DFT results

| Compound | Symmetry | Method | Result |
|---|---|---|---|
| C3H4KN7O | P21, monoclinic | r2SCAN + spin-orbit coupling | r2SCAN gap with the coupling 4.35 eV |
| CuPtHf | I4mm, tetragonal | r2SCAN | mean Bader basin volume (Hf) 12.6 Å³; mean Bader basin volume (Pt) 21.7 Å³; mean Bader basin volume (Cu) 14.0 Å³ |